Calculated properties

Formula	Space group	Method	Result
orthorhombic Cs2Na2ZrTe4	C222	r2SCAN+rVV10	electron effective mass along the a axis 1.5 m_0; effective electron mass in the b direction 2.8 m_0; electron effective mass along the c axis 4.8 m_0
triclinic AgCuCl6	P-1	r2SCAN+rVV10	effective electron mass in the b direction 1.3 m_0; electron effective mass m_e* at 12° to [10−1] 17 m_0
hexagonal SrCdOS	P6_3mc	r²SCAN	conduction-band effective mass parallel to the ab plane 0.26 m_0; electron effective mass along the c axis 0.33 m_0
triclinic Co2P3O10	P-1	r2SCAN+U	conduction-band effective mass 7° off the bc-plane normal 35 m_0
Li3Y2AcS6	C2/m	r²SCAN	effective electron mass in the b direction 0.49 m_0; electron effective mass m_e* at 5° to [101] 0.52 m_0; electron effective mass m_e* at 8° to [10−1] 0.72 m_0
K2NiRh2Se6	C2/m	r²SCAN	effective electron mass in the b direction 0.50 m_0; electron m* at 6° relative to the a axis 0.69 m_0; electron m* at 6° relative to the a–b plane normal 1.1 m_0
monoclinic AgCrZrS4	P2	r²SCAN	effective electron mass in the b direction 0.58 m_0; electron m* at 18° relative to the a–b plane normal 1.9 m_0; electron m* at 18° relative to the a axis 2.0 m_0
monoclinic ZnAl2Se2S2	Pm	r²SCAN	electron effective mass m_e* at 22° to [101] 0.28 m_0; m_e* perpendicular to that axis 0.22 m_0